| Crystal | Space group | Case | Method | Remark | Result |
|---|---|---|---|---|---|
| Cu2ZnGeSe3Te | Cm | - | DFT (r2SCAN) | - | density of states within about 0.2 eV of the Fermi level 0.029 states/eV per atom |
| Cd5S2Se2Te | R3m | - | DFT (r2SCAN) | - | density of states within about 0.2 eV of the Fermi level 0.111 states/eV per atom |
| La2Ir2Cu | Immm | - | DFT (PBEsol) | - | density of states within about 0.2 eV of the Fermi level 0.630 states/eV per atom; shear modulus (Hill average) 26.02 GPa; Young's modulus (Hill average) 72.76 GPa; Drude plasma energy (mean over directions) 4.181 eV; resistivity times mean free path, ρλ (mean over directions) 14.23 10⁻¹⁶ Ω m²; Poisson's ratio (Hill average) 0.398 |
| BaAuO2 | P63/mmc | shear strain of +3.38% between the [0001] and [11-20] directions | DFT (LDA) | - | density of states within about 0.2 eV of the Fermi level 1.510 states/eV per atom |
| TaAl3 | Pm-3m | - | WC | - | density of states within about 0.2 eV of the Fermi level 0.537 states/eV per atom; mean Fermi velocity 5.989 10⁵ m/s |
| LuIrSi3 | I4mm | - | vdW-DF-cx | - | density of states within about 0.2 eV of the Fermi level 0.268 states/eV per atom |
| WFe4 | I4/mmm | - | rVV10 | - | density of states within about 0.2 eV of the Fermi level 0.715 states/eV per atom; spin polarisation near the Fermi level 14.76 %; largest spin moment on one atom 2.468 μB |
| Ta2TiMoSi4 | Pmm2 | - | DFT (r2SCAN) | - | density of states within about 0.2 eV of the Fermi level 0.420 states/eV per atom |
| WMoSiGe3 | Cm | - | hybrid DFT (HSE06) | - | density of states within about 0.2 eV of the Fermi level 0.072 states/eV per atom; shear modulus (Hill average) 175.2 GPa; Young's modulus (Hill average) 408.1 GPa; Poisson's ratio (Hill average) 0.165; longitudinal speed of sound in a polycrystal 6.592 km/s; transverse speed of sound in a polycrystal 4.177 km/s |
| Ca2RhNiZn | Imm2 | at a pressure of 6 GPa | hybrid DFT (HSE06) | - | density of states within about 0.2 eV of the Fermi level 0.304 states/eV per atom |
| HfAlC2 | P4/mmm | - | DFT (PBEsol) | - | density of states within about 0.2 eV of the Fermi level 0.591 states/eV per atom; mean Fermi velocity 4.445 10⁵ m/s; shear modulus (Hill average) 113.9 GPa; Young's modulus (Hill average) 289.0 GPa; elastic constant C11 386.5 GPa; elastic constant C12 145.4 GPa |
| Zn3BeN2O | P4/mmm | - | SCAN | - | density of states within about 0.2 eV of the Fermi level 0.045 states/eV per atom |
| Rb2AgF5 | P4/mmm | - | DFT (PBEsol) | - | density of states within about 0.2 eV of the Fermi level 0.680 states/eV per atom; shear modulus (Hill average) 6.96 GPa; Young's modulus (Hill average) 18.61 GPa; elastic constant C11 30.75 GPa; elastic constant C12 5.29 GPa; elastic constant C13 15.62 GPa |
| CoMo | Pm-3m | - | DFT (r2SCAN) | not the ground state | density of states within about 0.2 eV of the Fermi level 0.778 states/eV per atom; spin polarisation near the Fermi level 18.28 %; largest spin moment on one atom 1.838 μB |
| Zr3NiO | Cmcm | - | WC | - | density of states within about 0.2 eV of the Fermi level 0.697 states/eV per atom |
| Pd3Cu2 | R-3m | at a pressure of 8 GPa | hybrid DFT (HSE06) | - | density of states within about 0.2 eV of the Fermi level 0.467 states/eV per atom |
| KSr4 | R-3m | - | hybrid DFT (HSE06) | - | density of states within about 0.2 eV of the Fermi level 0.983 states/eV per atom |
| ordered In0.5Al0.5P0.5Sb0.5 | R3m | -3.6% isotropic strain within the (0001) plane | vdW-DF-C09 | - | density of states within about 0.2 eV of the Fermi level 0.151 states/eV per atom; mean Fermi velocity 4.222 10⁵ m/s |
| Pd3Sn | Pmmn | - | optB88-vdW | - | density of states within about 0.2 eV of the Fermi level 0.388 states/eV per atom |
| Mg2Sc2Ni | I4/mmm | biaxially strained by +2% in the (001) plane, cell otherwise fixed | rSCAN | - | density of states within about 0.2 eV of the Fermi level 0.513 states/eV per atom |
| ZnAl5 | P-1 | - | AM05 | doubtful: the cells may differ in a second way, such as a distortion that only some of them made, so their differences needn't come from the stated change | density of states within about 0.2 eV of the Fermi level 0.364 states/eV per atom |
| LaInS2 | Pmma | - | DFT (PBEsol) | - | density of states within about 0.2 eV of the Fermi level 0.402 states/eV per atom |
| CuZnGe | F-43m | keeping the AuZnGe lattice | DFT (r2SCAN) | - | density of states within about 0.2 eV of the Fermi level 0.354 states/eV per atom; mean Fermi velocity 10.32 10⁵ m/s; Drude plasma energy (mean over directions) 7.428 eV; resistivity times mean free path, ρλ (mean over directions) 9.644 10⁻¹⁶ Ω m² |
| BaRh3B2 | P6/mmm | +2% biaxial strain in the (0001) plane | r²SCAN+SOC | - | density of states within about 0.2 eV of the Fermi level 0.276 states/eV per atom; energy relative to the unstrained cell 13.37 meV/atom; mean in-plane stress, positive in tension 7.378 GPa |